Computed values

| Formula | Symmetry | Theory | Shear modulus of elasticity [GPa] | Modulus of elasticity [GPa] |
|---|---|---|---|---|
| BaCd3Ga | I4mm | r²SCAN+rVV10 | 23 | 59 |